DFT results

r²SCAN run on PtPd6Cu (P4/mmm), Ag substituting for Cu, 1 in 4 finished: lattice constant a = 3.888 Å, lattice constant c = 7.793 Å, mean distance from the doped site to its 12 nearest neighbours = 2.772 Å, change in volume per atom = 1.127 %